First-principles data

IrCoRuNb in F-43m was studied in r2SCAN, where its energy of formation equals 0.02 eV per atom.
Within optB88-vdW, CdAu2GeSe3Te in Cm (remark: doubtful: it includes the strain energy of another functional's geometry) is found to have an energy of formation of -0.05 eV per atom.
Within r2SCAN, Ag2KRbTe2 in P-3m1 is found to have an energy of formation of -0.77 eV per atom.
Ga4B3As7 in R3m was studied in r2SCAN, where its energy of formation equals -0.09 eV per atom.
Within PET-OMat-S (machine-learned potential), Pd6CoFe in P4/mmm is found to have an energy of formation of -0.03 eV per atom.
Within PBEsol, Ca2Cs2H2Cl3F in Cmcm is found to have an energy of formation of -1.88 eV per atom.
Within HSE06, Sc3VC2P2 in P-3m1 is found to have an energy of formation of -0.89 eV per atom.
AlScO3 in P6_3/mmc was studied in PBEsol, where its energy of formation equals -3.00 eV per atom.
Within rMS-RPBEl, Pb4Al6O12Te in I-43m (remark: doubtful: it includes the strain energy of another functional's geometry) is found to have an energy of formation of -2.17 eV per atom.
Cu3W4YO12 in Im-3 was studied in r2SCAN+rVV10, where its energy of formation equals -1.86 eV per atom.
InScO3 in R-3 was studied in AM05, where its energy of formation equals -2.45 eV per atom.
Zn2Pb4N2AsP in Pm was studied in r2SCAN, where its energy of formation equals 0.11 eV per atom.
Within r2SCAN, La2Rh4PdAs3 in P-4m2 is found to have an energy of formation of -0.95 eV per atom.
RuAg2Cu3 in P3m1 was studied in MACE-MPA-0 (machine-learned potential), where its energy of formation equals 0.23 eV per atom.
Pb3Sr4O10 in I4/mmm was studied in HSE06, where its energy of formation equals -1.80 eV per atom.
Ni5Nb in F-43m was studied in TM, where its energy of formation equals -0.20 eV per atom.